Rb2PbO3 (Pnma) / HSE06 / computed direct gap Eg,dir 2.776 eV
CaAg4P2 (Cmmm), Si-on-P substitution, 12.5% Si / PBEsol / density of states within about 0.4 eV of the Fermi energy 0.242 states/eV per atom
SrScPt2Ga2 (P-3m1), (11-20) surface, 8.8 Å film / r2SCAN+SOC (remark: doubtful: it includes the strain energy of another functional's geometry) / surface energy per unit area 1.3 J/m^2
ordered HfSe1.75Te0.25 (P3m1) / optB88-vdW / density of states within about 0.4 eV of the Fermi energy 0.184 states/eV per atom
Sc4SbTe3 (Cmmm), neutral Sc interstitial, 32-atom cell, from the pure elements / mBEEF (remark: doubtful: it includes the strain energy of another functional's geometry) / defect formation enthalpy ΔHf 2.9 eV
Pd7Ni (Fm-3m) / PBEsol+DMFT / max. long-lived d moment (PM state) 0.902 μ_B / max. d-shell μ_inst 1.035 μ_B
Pt2Ag3 (R-3m) / PET-MAD-S 1.6 (machine-learned potential) / arithmetic mean of the Voigt and Reuss shear moduli 45.94 GPa / modulus of elasticity (Hill average) 124.4 GPa / elastic modulus C11 260.7 GPa / elastic modulus C12 110.7 GPa / elastic modulus C13 86.78 GPa / elastic modulus C33 202.4 GPa
Ru3CoRh2Al6 (Cmmm), Ni substituting for Co, 1 in 4 / HSE06 / substitution energy E_sub -0.9 eV
ScSbSe3 (P2_1/m), free-standing 2D crystal, 1 layer / HSE06+D3 / E_vac − E_CBM 4.4 eV
Hf2ZrTiO8 (P-42m), neutral Hf vacancy, 24-atom cell, from the pure elements / PBEsol / defect formation enthalpy ΔHf 16.8 eV
Zr2ZnN (R-3m), (11-20) surface plane, 4.9 Å film / PET-OMat-S (machine-learned potential) / surface energy per unit area 1.7 J/m^2
HgIn4P4S (R3m) / PBEsol / mh* (harmonic average over directions) 0.111 mₑ / arithmetic mean of the Voigt and Reuss shear moduli 29.01 GPa / modulus of elasticity (Hill average) 75.79 GPa / elastic modulus C11 109.5 GPa / elastic modulus C12 44.30 GPa
Ti2Ta4Nb (P-1), neutral Ta on the Nb site, 35-atom cell, from the pure elements / HSE06 (remark: doubtful: it includes the strain energy of another functional's geometry) / defect formation enthalpy ΔHf 0.1 eV
YMnSi (Pnma), neutral Mn vacancy, 24-atom cell, from the pure elements / PBEsol / defect formation enthalpy ΔHf 1.0 eV
InGa2N2As (Imm2), (100) surface plane, 6.9 Å film / r²SCAN / WF 4.5 eV
FeCo6Ge (P-6m2), neutral H interstitial, 24-atom cell / r²SCAN / density of states within about 0.4 eV of the Fermi energy 0.838 states/eV per atom / spin polarization P close to the Fermi level -65.78 % / total spin moment ms of the cell 38.05 μ_B / max. atomic spin moment ms 2.962 μ_B
CaLa3Bi4 (Pm-3m), Sr-on-La substitution, 1 in 12 / r²SCAN / density of states within about 0.4 eV of the Fermi energy 0.807 states/eV per atom
Pd5Ni (R32), (10-10) surface, 5.4 Å film / vdW-DF2 / density of states within about 0.2 eV of the Fermi energy 1.806 states/eV per atom / spin polarization P close to the Fermi level -60.60 % / max. atomic spin moment ms 1.080 μ_B
BaAg2SiSe2Te2 (C2), neutral Si vacancy, 32-atom cell / HSE06 / computed maximum bandgap in the neighbourhood of the Fermi energy 1.358 eV / computed E_gap (HOMO-LUMO) 1.358 eV
Fe8Pt (I4/mmm) / AM05 / density of states within about 0.4 eV of the Fermi energy 0.807 states/eV per atom / spin polarization P close to the Fermi level -19.41 % / max. atomic spin moment ms 2.658 μ_B
MgZn3SeTe3 (R3m), neutral Zn on the Te site (site 3 of 3), 32-atom cell, from the pure elements / r²SCAN / defect formation enthalpy ΔHf 3.7 eV
Sc2Hf3N4 (P-3m1), W-on-Hf substitution (3-fold site), 1 in 12 / PET-MAD-S 1.6 (machine-learned potential) / substitution energy E_sub 1.7 eV
Ca6PdAu5 (C2/m), Ba-on-Ca substitution (next to 6 Au and 2 Pd), 1 in 18 / r²SCAN / unit cell dimension a 5.096 Å / b-axis length 15.34 Å / c 7.234 Å / ⟨d⟩ from the doped site to its 8 NNs 3.280 Å / volumetric strain based on volume per atom 1.850 %
Mg8Al4Ta4SeN15 (P1) / r2SCAN+D3(BJ)-ATM / max. atomic spin moment ms 0.301 μ_B
AgVF6 (R-3), neutral Ag vacancy, 32-atom cell / r2SCAN+D3(BJ)-ATM / total spin moment ms of the cell 1 μ_B / max. atomic spin moment ms 0.262 μ_B
PbSnS2 (C2/m), (010) surface plane, 10.3 Å film / PBEsol / surface energy per unit area 0.5 J/m^2
Zr2NbCN2 (I4/mmm), neutral Zr vacancy, 30-atom cell, from the pure elements / r²SCAN / defect formation enthalpy ΔHf 3.3 eV
Mg2OsRuO8 (P2) / PBEsol / net magnetization 0.1 Bohr magnetons per atom
antifluorite Rb2O (Fm-3m), neutral O vacancy, 24-atom cell / r²SCAN / average outward breathing displacement of the defect's nearest neighbours 0.180 Å / max. displacement of host atoms 0.180 Å
RhGe4 (P3_121) / optPBE-vdW / density of states within about 0.4 eV of the Fermi energy 0.270 states/eV per atom
CoIn8 (P31m), neutral In vacancy (next to 2 Co and 8 In), 27-atom cell / r²SCAN / density of states within about 0.4 eV of the Fermi energy 0.537 states/eV per atom
In2Al2AsSb3 (Pm), neutral In vacancy (next to 4 Sb), 32-atom cell / r2SCAN+rVV10 / computed E_gap (HOMO-LUMO) 0.000 eV